Within r²SCAN, ordered Al₀.₅Ga₁.₅Te₃ (P1, triclinic) is found to have an average electron effective mass of 0.24 m₀.
Within HSE06, KAg₃ZrSe₄ (potassium silver zirconium selenide) (P4̄3m, cubic) (+0.8% uniaxial strain along [110]) is found to have a calculated band gap of 2.1 eV.
Within r²SCAN, MgScIrGe (magnesium scandium iridium germanide) (F4̄3m, cubic) is found to have a calculated minimum direct energy gap of 0.883 eV.
Within r²SCAN, Bi₂Te₂Se (P2₁/m, monoclinic) is found to have a lattice parameter along the a axis of 6.427 Å, a b of 4.383 Å, a lattice parameter c of 12.33 Å, a calculated density of 7.321 g/cc, a mean nearest-neighbor separation of 2.907 Å and a conventional unit cell angle β of 100.8 degrees. Experiment gives Bi2Te2Se (kawazulite, R-3m) a density of 7.5 g/cm³.
Within HSE06, ZrNbSb (I4/mmm) (+1% biaxial strain in the (100) plane) is found to have a density of states within about 0.2 eV of the Fermi energy of 0.480 states/eV per atom, a total energy per atom referenced to zero strain of 1.298 meV/atom and an average of the two in-plane principal stresses (tension taken as positive) of 1.173 GPa.
Within r²SCAN+D3(BJ), GeSbSe₃ (R3̄, rhombohedral) (+0.5% uniaxial strain along [1-100]) is found to have a total energy per atom referenced to zero strain of 0.127 meV/atom and a uniaxial stress σ (positive in tension) of 0.299 GPa.
InAlGaP₃ (indium aluminum gallium phosphide) (Cc, monoclinic) was studied in PBEsol, where its static dielectric constant ε_0 equals 12.
α-PbO (P4/nmm, tetragonal) (+3% biaxial strain in the (110) plane, other dimensions held) was studied in r²SCAN+rVV10, where its lowest q = 0 optical phonon frequency ν_opt (minus sign if imaginary) equals 79.88 cm^-1.